DFT results

We ran GGA-PBEsol on Y2VAsO8 (space group I-4m2, No. 119) and found that its bulk modulus is 137 GPa. We ran AM05 on Rb3SbF6 (space group R3, No. 146) and found that its computed widest gap near the Fermi level is 4.476 eV and its computed gap between filled and empty levels is 4.476 eV. When the (101) surface of PtCuGa4 (space group P4/mmm) (10.1 Å film) is calculated with HSE (remark: doubtful: it includes the strain energy of another functional's geometry), the surface energy is 1.02 J/m2. We ran HSE on S substituting for O in Lu2O3 (space group R-3c) (1 in 18) and found that its lattice constant a is 5.704 Å, its lattice constant c is 15.16 Å, its mean distance from the doped site to its 4 nearest neighbours is 2.610 Å and its change in volume per atom is 3.656 %. When aluminium bromide (space group C2/m, No. 12) is calculated with r2SCAN+D3(BJ), the computed band gap is 4.21 eV. When a Pb3Sn2S2Te3(010) slab (space group Cm, No. 8) (d_slab = 6.5 Å) is calculated with r²SCAN, the ionization energy is 4.48 eV. When delta-Al3Ni2 (space group P-3m1, No. 164) is calculated with PBEsol+DMFT, the largest lasting moment of a d shell in the paramagnet is 0.007 μB, the largest instantaneous moment of a d shell is 0.938 μB and the mass enhancement of the quasiparticles is 1.101. We ran rVV10 on NbMoS2Se2 (space group Cm, No. 8) and found that its volume is 20.4 Å³/atom. When a Ti2Cr2C3(001) slab (space group C2/m, No. 12) (d_slab = 9.6 Å) is calculated with GGA-PBEsol (remark: doubtful), the largest spin moment on one atom is 1.028 μB. We ran GGA-PBEsol on a (001)-oriented film of Au2Cu3 (approximately 15 Å thick, with Ag on the outermost Au sites) and found that its density of states within about 0.2 eV of the Fermi level is 0.325 states/eV per atom. We ran SevenNet-l3i5 (machine-learned potential) on Nb3W3Ga2 (space group R32, No. 155) and found that its bulk modulus is 200 GPa. When Au substituting for Pd (12-fold site) in ZrPd7As2 (space group Fmmm, No. 69) (1 in every 21 substituted) is calculated with r²SCAN, the lattice constant a is 5.779 Å, the lattice constant b is 5.783 Å, the lattice constant c is 19.89 Å, the mean distance from the doped site to its 12 nearest neighbours is 2.866 Å and the change in volume per atom is 0.732 %. We ran GGA-PBEsol on a RbGeVCl6(11-20) slab (space group P312, No. 149) (d_slab = 13.0 Å) and found that its net magnetic moment is 0.22 μB/atom. When the (11-20) surface of CaZnPb (space group P63mc) (11.8 Å film) is calculated with GGA-PBEsol, the surface energy is 0.84 J/m2. We ran GGA-PBEsol on Al substituting for Fe (8-fold site) in ordered Fe3Sn0.5Si0.5 (space group P4/mmm, No. 123) (1 in every 24 substituted) and found that its lattice constant a is 3.957 Å, its lattice constant c is 5.997 Å, its mean distance from the doped site to its 8 nearest neighbours is 2.419 Å and its change in volume per atom is -0.050 %. When LaCoBC (space group P4/nmm, No. 129) is calculated with GGA-PBEsol, the lattice constant a is 3.716 Å, the lattice constant c is 7.664 Å, the density is 6.925 g/cm³, the mean distance to the nearest neighbour is 1.948 Å and the shortest distance between two atoms is 1.521 Å. When V6CoPd (space group Pm-3, No. 200) is calculated with GGA-PBEsol, the density of states within about 0.4 eV of the Fermi level is 1.237 states/eV per atom. We ran HSE on P substituting for O (next to 1 Nb and 2 Sc) in wolframite-type scandium niobate (space group P2/c, No. 13) (1 in every 16 substituted) and found that its computed gap between filled and empty levels is 1.360 eV, its net spin moment of the cell is 1 μB and its largest spin moment on one atom is 0.264 μB. When P substituting for Se (site 2 of 6) in Cd4SiSe6 (space group Cc, No. 9) (1 in every 24 substituted) is calculated with r²SCAN, the lattice constant a is 13.02 Å, the lattice constant b is 7.360 Å, the lattice constant c is 12.98 Å, the mean distance from the doped site to its nearest neighbour is 2.202 Å and the change in volume per atom is -0.486 %. We ran r2SCAN+D3(BJ) on a neutral Sn interstitial in Sn2GeS3Se3 (space group P3m1) (36-atom cell) and found that its largest shift of a host atom is 3.288 Å. We ran vdW-DF-C09 on manganese(II) carbonate (space group P2/c, No. 13) (remark: not the ground state) and found that its net magnetic moment is 1.00 μB/atom. We ran r²SCAN on the (001) surface of KGaH2 (space group Cmcm) (4.5 Å film) and found that its distance between the film's outermost nuclei is 2.428 Å and its shortest distance between two atoms is 1.608 Å. We ran r²SCAN on ordered CaAgAl2.5Ga0.5 (space group Amm2, No. 38) and found that its computed band gap is 0.00 eV. We ran GGA-PBEsol on neutral antisite vanadium on the Fe sublattice in iron(III) vanadate (space group I-4m2, No. 119) (24-atom host supercell) (remark: doubtful: the moment doesn't fit the electron count, so bands are partly filled on this k-mesh) and found that its net spin moment of the cell is 4.371 μB and its largest spin moment on one atom is 3.355 μB. We ran HSE on a (11-20)-oriented film of PtPdNi2 (approximately 8 Å thick, with Co on the outermost Pd sites) and found that its density of states within about 0.2 eV of the Fermi level is 0.204 states/eV per atom, its spin polarisation near the Fermi level is -8.65 % and its largest spin moment on one atom is 2.369 μB. When a neutral C vacancy (next to 3 Hf and 3 V) in HfV3Al2C2 (space group P3m1, No. 156) (32-atom simulation cell, with respect to the elemental phases) is calculated with r2SCAN+SOC (remark: doubtful: it includes the strain energy of another functional's geometry), the formation energy is 2.83 eV. When KSn2Se2S2 (space group P1, No. 1) is calculated with PET-MAD-S 1.6 (machine-learned potential), the formation energy is -0.75 eV/atom. We ran GGA-PBEsol on Bi substituting for Hg in ordered Hg0.25Zn0.75Te (space group Pmn21, No. 31) (1 in every 4 substituted) and found that its substitution energy is 1.43 eV. When Sc2AsTe (space group C2/m, No. 12) is calculated with HSE, the computed band gap is 0.00 eV. When Co6ZrSi4 (space group P-6m2, No. 187) is calculated with r2SCAN+rVV10, the density of states within about 0.4 eV of the Fermi level is 0.588 states/eV per atom. When P substituting for O (site 1 of 3) in Mg5ZnO6 (space group R32, No. 155) (1 in every 24 substituted) is calculated with r2SCAN-L, the net spin moment of the cell is 1 μB and the largest spin moment on one atom is 0.321 μB. We ran TASK on CrGa2Sb2 (space group Ibam, No. 72) and found that its computed band gap is 0.00 eV.